Calculated properties

Zr3Co2Ga4 [P-6] was studied in r2SCAN, where its normalized volume derivative of the magnetic moment, (V/M)(dM/dV) equals 3.18 and its bulk modulus (K) equals 139 GPa.